Simulation summary

Hg₂Mg₂STe₂Se (Amm2, No. 38) / MS0 / volume 29.8 Å³/atom
FePtP (P4/nmm) / PBEsol / density of states within about 0.2 eV of the Fermi level 0.882 states/eV per atom / shear modulus (Hill average) 52.11 GPa / Young's modulus (Hill average) 145.1 GPa / elastic constant C11 314.7 GPa / elastic constant C12 155.7 GPa / elastic constant C13 174.1 GPa
LaAg₂Au₂In (Imm2, No. 44) / vdW-DF / theoretical band gap 0.00 eV
GdSH (P6₃/mmc, No. 194) / HSE06 (remark: without LO-TO splitting) / top optical phonon 1188 cm-1